According to PBEsol, InZn3AgO5 (No. 1) has a calculated bandgap of 0.0 eV.
At the r2SCAN level, PbHf3O8 (No. 71) (remark: without LO-TO splitting) shows a top zone-centre optical mode of 770 cm-1.